DFT results

| crystal | symmetry | system | functional | result |
|---|---|---|---|---|
| PdGeSe | P213, cubic | - | DFT (LDA) | bulk modulus 126 GPa |
| CaO3 | Aea2, orthorhombic | (1 0 0) face | DFT (r2SCAN) | ionization potential 4.9 eV |